Computed values

Within HSE, tetragonal Nd₃Si₆N₁₁ in No. 100 (remark: 4f levels left out) is found to have a calculated minimum direct band gap of 4.15 eV and a bandgap calculated with spin–orbit coupling (SOC) of 4.14 eV.
monoclinic CdZn₂O₃ in No. 9 was studied in the study of doping limits (r²SCAN, against HSE06's band edges), where its depth of the n-type pinning level below the bottom of the conduction band equals -1.978 eV and its p-type doping limit relative to the valence band maximum equals 0.20 eV.
Within r²SCAN, tetragonal SrNi₄Cu₈ in No. 139 is found to have an atomic volume of 12.9 Å^3/atom.
The (310) face of tetragonal Sc₅Se₄S in No. 87 was studied in r²SCAN, where its adsorption energy of the undissociated NH₃ molecule with the r²SCAN meta-GGA equals -0.93 eV.
In the lab, MnTiO3 (R-3) shows a formation enthalpy of -1355.6 kJ/mol (298 K). pyrophanite (MnTiO3) in R-3 was studied in HSE, where its formation energy per atom equals -2.75 eV atom⁻¹.
Within HSE, orthorhombic BaCd(SeO₃)₂ in No. 62 is found to have a calculated E_gap of 4.64 eV.
tetragonal MnPt₄Zn₃ in No. 123 was studied in r²SCAN, where its magnetic moment per atom equals 0.58 μB per atom.
The (213) face of tetragonal BaCrO₄ in No. 88 (spin-restricted) was studied in r²SCAN, where its surface energy equals 0.44 J m⁻².
Within r²SCAN, monoclinic Zr₆N₅ in No. 12 is found to have a rigidity modulus of 123 GPa and a modulus of elasticity in tension of 313 GPa.
Within r²SCAN, hexagonal LaTi₂Ir₃ in No. 191 is found to have a magnetic moment per atom of 0.00 μB per atom.
Within HSE06+D3, tetragonal Be₂TeSe in No. 122 is found to have a calculated E_gap of 2.82 eV.
Within r²SCAN+rVV10, K3GaTe3 in P21/c is found to have an atomic volume of 36.9 Å^3/atom.